DFT results

* Li2InB2 [R-3m, No. 166]: r2SCAN+rVV10 crystallographic density D_x 3.73 g cm⁻³, atomization energy per atom 3.88 eV per atom, DOS at E_F 0.219 per eV per atom
* rhombohedral CuScO2: r2SCAN, of the electrons alone, at long wavelengths refr. index 2.347, optical anisotropy Δn 0.190